DFT results

At the r²SCAN+rVV10 level, neighbouring Sn_B + V_N pair in unsupported monolayer h-BN (remark: depends on the cell's size; not checked against measurements) shows an E_b for neutral pair from neutral constituents (energy released on pairing) of 5.21 eV.

At the harmonic transition-state theory on optB88-vdW//rev-vdW-DF2 level, Rh(CH2CHCH2)2(CH2CHCH)* → Rh(CH2CHCH2)2* + CH2CHCH* on Si-terminated RhSi(011) (MnP-type, b < a < c) (remark: the same calculation in rev-vdW-DF2 missed its lab check on barriers; the saddle has no imaginary mode on a rigid slab; the barrier may be too low, as DFT didn't follow the whole path) shows a 200 °C forward rate constant, log10(k/s⁻¹) of 6.0, a 300 °C forward rate constant, log10(k/s⁻¹) of 7.3, a 400 °C forward rate constant, log10(k/s⁻¹) of 8.3 and a 300 °C reverse rate constant per site at unit coverages, log10(k/s⁻¹) of 0.8.

According to r2SCAN meta-GGA, an In atom (with a share of the trapped electrons; neighbours O at 2.09, 2.10, 2.17 and 2.62 Å; nearest metal In at 2.73 Å; 3.89 Å from the defect) at an O vacancy holding one H (charge -1; as H on metal; the missing O was bonded to 1 Ga and 3 Zn; nearest metals Zn at 1.7 Å, Zn at 1.8 Å, Zn at 2.3 Å, Ga at 2.8 Å and In at 3.5 Å) in amorphous oxide with a metal composition of In:Ga:Zn = 1:2:1 (remark: such values missed their lab check, which had only other elements; a learned potential made the glass; metals trap two of the electrons, and in HSE06 such forms are almost never as stable as charge +1) has a ¹¹⁵In NMR quadrupolar coupling parameter C_Q of 339 MHz and a η_Q of 0.83.

According to HSE06 on r²SCAN geometries, a Ga atom (with a share of the trapped electrons; neighbours O at 1.85, 1.93 and 1.98 Å; nearest metal Ga at 2.41 Å; 4.66 Å from the defect) at interstitial H (charge -1; as a hydroxyl; nearest metals Ga at 2.4 Å, Zn at 2.5 Å, Zn at 2.5 Å, In at 2.5 Å and Zn at 2.6 Å) in amorphous oxide with a metal composition of In:Ga:Zn = 2:1:3 (remark: such values missed their lab check; a learned potential made the glass; it may ionize in a larger cell; metals trap two of the electrons, and in HSE06 such forms are almost never as stable as charge +1; includes a lasting rearrangement of the glass) has a NQCC C_Q for Ga-71 of -34.5 MHz and a η_Q of 0.34.